DFT results

Pd3Sn2Sb in Cmcm, Sn-119 Moessbauer spectrometry by r²SCAN → chemical isomer shift of tin relative to SnO2 or CaSnO3 1.98 mm/s, Sn Mössbauer ΔEQ -0.42 mm/s, electric field gradient Vzz at Sn 4.81 ×10²¹ V/m², Sn quadrupolar asymmetry parameter ηQ 0.54
TaNb2Te6 in C2/m by r2SCAN+rVV10 → stiffness matrix element C11 50.2 GPa, stiffness matrix element C12 28.2 GPa, stiffness matrix element C13 22.9 GPa, stiffness matrix element C22 105 GPa, stiffness matrix element C23 23.3 GPa, stiffness matrix element C33 107 GPa
CuAlTeSe in Cc by r²SCAN → electric field gradient Vzz at Cu 0.84 ×10²¹ V/m², Cu quadrupolar asymmetry parameter ηQ 0.54, Cu quadrupolar coupling magnitude 4.49 MHz, highest pure quadrupole resonance frequency of copper 2.35 MHz, electric field gradient Vzz at Al -0.195 ×10²¹ V/m², Al quadrupolar asymmetry parameter ηQ 0.33
Sc3Mg2Al in P4/mmm by r²SCAN → shortest Sc–Al distance 2.96 angstrom, shortest Sc–Mg distance 3.09 angstrom